DFT-PBEsol predicts that a 2D sheet of HfSSe (uniaxial strain of +0.8% parallel to the shortest primitive vector) has a direction-averaged hole mass m_h (harmonic mean) of 0.191 m_e, an energy difference ΔE with respect to the unstrained lattice of 0.524 meV per atom and a 2D uniaxial stress σ (positive in tension) of 0.593 N/m.
DFT-PBE predicts that monoclinic InGaBP3 (#8) has a direction-averaged hole mass m_h (harmonic mean) of 0.346 m_e.